compound & space group & system & method & remark & result \\
\hline
amorphous InGaZnO$_{4}$ slab bearing 6.9 OH per square nanometer of surface & - & band of the Ga-O stretch of O bonded to Ga and Mo (mixed with the symmetric Mo-O stretch of O bonded to Ga and Mo; the lower in wavenumber of 2 such; one mode per cell) at the reacting site after the step O-H* + O-MoO2Cl* → (O)2MoO2* + HCl (earlier: MoO2Cl2 binds at O-H and loses Cl as HCl), 1.2 nm² cell & r²SCAN+rVV10 & one small patch, and a learned potential made the glass; the product may have lower forms & average length of the stretching bonds 1.869 Å; bond-parallel Cartesian force constant k$_{∥}$ between the two bonded atoms 10.0 eV/Å²; relative weight of the specified vibration in the band 74 % \\
beta-silicon nitride & - & hydrogen incorporated on the nitrogen sublattice ($\mathrm{H_{N}}$), 2c (on the threefold axis) N site, charge -2, H relaxed off the site, like an interstitial beside a vacancy, no free-carrier scattering, averaged over directions & PBEsol (partly with r²SCAN force constants) + T-matrix and Boltzmann transport & the same calculation in r2SCAN missed its lab check on dopants that give free carriers; the defect's scattering is probably a little low; this method makes the pure crystal's conductivity far too high; rough, as an atom is too loosely held to be harmonic & κ$_{lat}$(300 K) at a defect concentration of 1×10¹⁷ cm⁻³ 163 W m-1 K-1; κ$_{lat}$(300 K) at a defect concentration of 1×10¹⁸ cm⁻³ 160 W m-1 K-1; κ$_{L}$ at room temperature with 1 × 10¹⁹ defects/cm³ 141 W m-1 K-1; lattice thermal conductivity at room temperature for a defect concentration of 1 × 10²⁰ cm⁻³ 77.9 W m-1 K-1; 300 K lattice thermal conductivity at a defect density of 1E21 cm-3 27.4 W m-1 K-1 \\
OOH adsorbed on Ir(111) precovered with 3.1 acac per nm² & - & 1.61 nm² cell, acac: acetylacetonate & r²SCAN+rVV10//rev-vdW-DF2 & the same calculation in rev-vdW-DF2 missed its lab check on clean surfaces; the layer rearranges into a lower form than its reference; an adsorbed state may be short-lived; the layer has a lower arrangement that the search missed; the search may have missed a lower arrangement of the layer & ΔE$_{f}$ [H$_{2}$O(g)/H$_{2}$(g) reference] 3.62 eV \\
a-In-Ga-O (cation ratio In:Ga = 3:1) & - & O atom (bonded to 3 In; 3.26 Å from the defect) at interstitial H (charge -1; as a hydroxyl; nearest metals Ga at 2.4 Å, In at 2.6 Å, In at 2.7 Å, In at 2.8 Å and In at 2.9 Å) & HSE06 on r²SCAN geometries & such values missed their lab check; a learned potential made the glass; metals trap two of the electrons, and in HSE06 such forms are almost never as stable as charge +1; includes a lasting rearrangement of the glass; the sign means little, as η is near 1 & C_Q (e²qQ/h) of ¹⁷O 5.10 MHz \\
HfZrO$_{4}$ (HZO) & Pc & yttrium incorporated on the hafnium sublattice neighboring fluorine incorporated on the oxygen sublattice ($\mathrm{Y_{Hf}}$–$\mathrm{F_{O}}$), polar orthorhombic phase, Hf and Zr in alternate (001) planes, charge -1, spin 1/2, on the O site with 1 Hf and 2 Zr at a mean 2.11 Å, about C1 symmetry & DFT-HSE06 & this charge is never the stable one & sum of F atomic spin populations 0.01 electrons; sum of Hf atomic spin populations 0.13 electrons; sum of O atomic spin populations 0.30 electrons; sum of Y atomic spin populations 0.00 electrons; sum of Zr atomic spin populations 0.56 electrons \\
gaseous GaC6H13O3 in the saturated vapor over solid Ga2(C4H7O3)2(Me)4 (C4H7O3 has SMILES COC(=O)C(C)[O-]) & - & molecular crystal, space group P21, 2 formula units per primitive cell & rev-vdW-DF2 & this method missed its lab check on differences between like compounds; melting and decomposition are ignored; this method overstates metal-organics' vapor pressures, on average over tenfold; this functional's sublimation energies depend on the pseudopotentials & mol. frac. at temp. where VP is 1 Torr 0.063 \\
freestanding (011)-oriented HfO$_{2}$ thin film 8 cation layers thick, cut from the ferroelectric orthorhombic Pca2_1 phase & - & polar axis c, with 3 H2O taken up on each face and 1 × (H⁺ taken off on the positive face and H⁺ added on the negative face) per 37 Å² cell & LDA on r²SCAN+rVV10 geometries & not checked against measurements; the bare film is only metastable & total adsorption energy E$_{ads}$ of H$_{2}$O per cell, referenced to the clean film (negative = exothermic) -11.551 eV \\
HBr adsorbed on fluorinated monoclinic ZrO2(001), with 7.5 bridging F per nm² & - & coverage 0.93 per nm², reacted: split into Br (on Zr) and H (on O), 1 Br-H bond opened & rev-vdW-DF2//r²SCAN+rVV10 & not checked against measurements; other products may be lower & reactive adsorption energy from the gas (negative if exothermic) -1.09 eV \\
SiO$_{2}$(101) (α-cristobalite, 4.9 single silanols/nm²) & - & band of the Hf-N stretch of NH bonded to Hf and N (mixed with the skeletal bend at NH bonded to Hf and N; one mode per cell) at the reacting site after the step O-HfCl3* + N2H4 → O-HfCl2(NHNH2)* + HCl (earlier: HfCl4 binds at O-H and loses Cl as HCl), 1.6 nm² cell & DFT-PBEsol & not checked against measurements; another conformer than in r2SCAN+rVV10; the product may have lower forms; rough, from few k-points & integrated IR absorption intensity per cell, summed over both in-plane polarisations 42 km/mol \\
F-terminated wurtzite ZnO(10-10) with 11.9 F/nm² & - & ligand transfer F* + SiCl(CH3)3 → Cl* + SiF(CH3)3, which hands Cl to a top Zn atom (originally bonded to 4 F and 1 O), 1.34 nm² cell & RPBE//r²SCAN+rVV10 & r2SCAN+rVV10 missed its lab check on barriers; a more strongly bound state lies off this path; the surface is metastable, as it has a lower form & effective activation energy E$_{a}$,eff (largest uphill climb from any state to a later one, desorption included) 1.24 eV \\
loss of one H atom from adsorbed BH$_{3}$ to the Mo(110) surface, leaving BH$_{2}$* and H*, at a N(CH$_{3}$)$_{2}$ precoverage of 2.7 per nm² & - & 1.12 nm² cell & optB88-vdW//rev-vdW-DF2 & the same calculation in rev-vdW-DF2 missed its lab check on clean surfaces' barriers; any barrier to entering the layer is left out & saddle-point energy with respect to the gaseous reactant -2.55 eV \\
adsorbed N atom on Ge(100)-2×1 with each dimer capped by one SH and one H and all SH groups along one side of the row & - & coverage 0.78 per nm², reacted: NH2 (with H2 from the surface, on Ge) & HSE06-D3//r²SCAN+rVV10 & not checked against measurements; other products may be lower & reactive adsorption energy from the gas (negative if exothermic) -4.43 eV \\
Pt on Si's site with added H near the interface of SiO2 on Si0.75Ge0.25(001) strained to Si & - & 3.4 Å into the Si0.75Ge0.25 from interface 1 & DFT-HSE06 & one site in one model; not checked against measurements & E$_{bind}$(H) (isolated-atom reference, exothermic positive, E$_{F}$ = E$_{CBM}$ of Si$_{0.75}$Ge$_{0.25}$) 2.63 eV \\
alpha-alumina & - & interstitial rhodium ($\mathrm{Rh_{i}}$), charge +1, spin 1, about S6 symmetry, nucleus: Al with 6 O at 1.85 to 1.97 Å, 6.61 Å from the atom with the most spin, mean of 6 alike & r²SCAN on HSE06 geometries & the isotropic part lacks core polarization & ²⁷Al isotropic hyperfine coupling constant 0.54 MHz; ²⁷Al anisotropic hyperfine constant b (A∥ = a + 2b) 0.11 MHz \\
4H-SiC & P63mc & Si on C's site next to Ti on Si's site, in its lowest form at each charge & DD-r²SCAN & not checked against measurements & minimum principal component of the elastic dipole tensor, charge state -1, Fermi level at the valence band maximum (positive for expansion) 21.6 eV; intermediate principal value of the elastic dipole tensor (positive = expansive) for charge state -1, Fermi level at the VBM 32.9 eV; maximum principal elastic dipole, charge -1, E$_{F}$ − E$_{VBM}$ = 0 (positive for expansion) 34.9 eV \\
Ni(acac)2 adsorbed on Al-terminated NiAl(100) & - & acac: acetylacetonate & rev-vdW-DF2 & - & longest intra-adsorbate Ni-C bond length 2.11 Å; Ni–O bond length in the adsorbate 2.07 Å \\
O vacancy decorated with 2 H atoms near the amorphous Al$_{2}$O$_{3}$/amorphous SiO$_{2}$ interface & - & 1.2 Å into the amorphous Al2O3 from interface 1 & DFT-r2SCAN & one site in one model; the defect moves or rebonds away from this site; a nearby site is lower; a lower state of another sort isn't counted; not checked against measurements & energy gained by binding 2 separate interstitial H atoms from 2.1 Å into a-Al$_{2}$O$_{3}$ (positive if bound), E$_{F}$ at the bottom of the a-Al$_{2}$O$_{3}$ conduction band -0.63 eV \\
single Ni adatom on bare rutile TiO2(110) & - & unreacted with the surface & HSE06+D3(BJ)//r²SCAN+rVV10 & the same calculation in r2SCAN+rVV10 missed its lab check; the program warned about an electronic state; depends on the slab's thickness & energy gain on adsorption of an isolated atom, E(slab) + E(free atom) − E(adatom/slab) 2.06 eV \\
gaseous Ru(acac)2(CO)2 & - & name: bis(acetylacetonato)dicarbonylruthenium & binary-encounter-Bethe (BEB) theory on G0W0 levels//ωB97X-D3(BJ) & not checked against measurements & total electron impact ionisation cross-section at 50 eV 41.0 Å²; total electron impact ionisation cross-section at 70 eV 44.3 Å²; total electron impact ionisation cross-section at 100 eV 44.0 Å²; total electron impact ionisation cross-section at 200 eV 36.0 Å²; total electron impact ionisation cross-section at 500 eV 21.7 Å²; total electron impact ionisation cross-section at 1000 eV 13.3 Å² \\
PtCoO$_{2}$ (platinum cobalt oxide) & R-3m & delafossite structure, in shear on (0001) along [0-110], other stresses relaxed & DFT-PBEsol & - & true shear stress at a shear strain of 21% 19.2 GPa; true shear stress at a shear strain of 24.5% 22.9 GPa; true shear stress at a shear strain of 28% 26.6 GPa; true shear stress at a shear strain of 31.5% 29.9 GPa; true shear stress at a shear strain of 35% 32.0 GPa; true shear stress at a shear strain of 36.8% 31.7 GPa \\
the aqueous reaction H2O + SiH2(OH)2 → SiH(OH)3 + H2 & - & undissociated molecules at 1 mol/L in pure water, no explicit solvent & ωB97M-V/C-PCM//B3LYP-D4 & checked against only a few measurements & G(products) − G(reactants) at 25 °C -99.0 kJ mol⁻¹ \\
clean Pt(111) & - & ordered monolayer of the amine C18H39N (R-NH2 → RNH2*, R = octadecyl) & rev-vdW-DF2 & this kind of calculation missed its lab check & optimal packing density among 3.75, 4.28 and 5 (lowest energy per molecule) 3.75 molecules/nm² \\
KTaO$_{3}$ with the perovskite structure & - & (111) film at 0% biaxial strain, space group Pm-3m, pseudocubic axes a ≤ b ≤ c, single domain at 0 K and fixed strain & DFT (LDA) & the same calculation in r2SCAN+rVV10 missed its lab check; the soft mode is very sensitive to the pseudopotentials & mean zero-frequency dielectric permittivity ε(0) 159; out-of-plane static κ 157; a-axis static dielectric constant 159; static dielectric constant along b 159; static permittivity ε$_{c}$ 159 \\
GaN (gallium nitride) & P6$_{3}$mc & scandium on the gallium sublattice at a threading edge dislocation with b = 1/3⟨11-20⟩, Burgers vector 1/3⟨11-20⟩, line along [0001], glide plane (1-100), core structure: 5/7 ring, one defect per 10.4 Å of line & HSE06 on r²SCAN geometries & the same calculation in r2SCAN missed its lab check in Si & dislocation binding energy of the defect with charge 0, positive if attractive 0.99 eV \\
AlN (aluminum nitride) & - & zinc incorporated on the aluminum sublattice neighboring magnesium incorporated on the aluminum sublattice ($\mathrm{Zn_{Al}}$–$\mathrm{Mg_{Al}}$), charge -1, spin 1/2, about Cs symmetry, nucleus: Al with 4 N at 1.86 to 1.90 Å, 1.86 Å from the atom with the most spin, mean of 2 alike & DD-PBE0 on HSE06 geometries & the isotropic part lacks core polarization & ²⁷Al isotropic hyperfine coupling constant -24.3 MHz; ²⁷Al anisotropic hyperfine constant b (A∥ = a + 2b) 0.70 MHz \\
beta-gallium oxide & C2/m & silicon incorporated on the oxygen sublattice ($\mathrm{Si_{O}}$), threefold (two tetrahedral Ga neighbors) O site, neutral, Si relaxed off the site, 1e20 defects/cm³ & PBEsol (partly with r²SCAN force constants) + T-matrix and Boltzmann transport & the same calculation in r2SCAN missed its lab check & average rate of phonon scattering by defects at 1.5 THz from bond-stiffness changes alone 4.0 ns⁻¹; average rate of phonon scattering by defects at 2 THz from bond-stiffness changes alone 23 ns⁻¹; average rate of phonon scattering by defects at 3 THz from bond-stiffness changes alone 130 ns⁻¹; average rate of phonon scattering by defects at 4 THz from bond-stiffness changes alone 120 ns⁻¹; average rate of phonon scattering by defects at 6 THz from bond-stiffness changes alone 130 ns⁻¹ \\
hydroxylated rutile SnO$_{2}$(110), 4.7 OH_t and 4.7 OH_b per nm² & - & O atom (in CHO2; bonded to C; accepting an H bond from O) of the adsorbed product of the step OH* + HCOOH → O2CH* + H2O, coverage 0.78 per nm² & HSE06 ΔSCF on r²SCAN+rVV10 geometries & its lab check passed, but had no case like this; the product may have lower forms & O 1s core ionization energy (relative to the vacuum level of the surface with no adsorbate, calibrated using one experimental peak) 537.28 eV; O 1s BE shift from the substrate signal 1.24 eV \\
a single Au adatom at a B step (with a triangular microfacet) of Rh(111) & - & - & transition-state theory on RPBE with PBEsol's prefactor & the same calculation in r2SCAN+rVV10 missed its lab check on barriers; the prefactor is assumed, and may be tenfold off & interlayer mass-transport rate per path, exchange mechanism, downward, at 25 °C 0.072 s⁻¹; interlayer mass-transport rate per path, exchange mechanism, downward, at 100 °C 33 s⁻¹; interlayer mass-transport rate per path, exchange mechanism, downward, at 250 °C 34000 s⁻¹; interlayer mass-transport rate per path, exchange mechanism, downward, at 400 °C 1.6e+06 s⁻¹ \\
amorphous In-Ga-Zn oxide (In:Ga:Zn = 1:4:1) & - & Zn atom (bonded to 4 O; to 5 O without the defect; 2.26 Å from the defect) at an O vacancy holding one H (charge +1; as H on metal; the missing O was bonded to 2 Ga and 1 Zn; nearest metals Ga at 1.9 Å, Ga at 1.9 Å, Zn at 2.3 Å, Zn at 3.6 Å and Zn at 3.7 Å) & DFT-r2SCAN & not checked against measurements; a learned potential made the glass; without the cell's charged background, about 0.2 eV higher per unit of positive charge; with the core hole its sign may differ & Zn 1s binding energy shift in the initial-state approximation, relative to the Zn mean in the pristine film 0.13 eV; initial-state Zn 1s core-level shift (CLS) from the same atom's binding energy in the pristine structure 0.67 eV \\
clean Cu(111) & - & band of the C-O stretch of CO bonded to Mo (the higher in wavenumber of 2 such; one mode per cell) at the reacting site after the step Mo(CO)6 → Mo(CO)5* + CO*, 0.9 nm² cell & rev-vdW-DF2 & not checked against measurements; the product may have lower forms & out-of-plane IR intensity per cell 630 km/mol \\
clean Si(111)-2×2 with adatoms & - & band of the bend of SiH bonded to four Si (2 modes per cell) at the reacting site after the step BH3(g) → BH2* + H* (at an adatom and the nearest rest atom (bare Si and bare Si)), 1.5 nm² cell & rev-vdW-DF2 & not checked against measurements; the product may have lower forms & out-of-plane IR intensity per cell 0.0 km/mol \\
adsorbed Nb monomer on clean θ-TaN(0001) (Ta-terminated) & - & unreacted with the surface & DFT-PBEsol & the same calculation in r2SCAN+rVV10 missed its lab check; the program warned about an electronic state & energy gain on adsorption of an isolated atom, E(slab) + E(free atom) − E(adatom/slab) 6.60 eV \\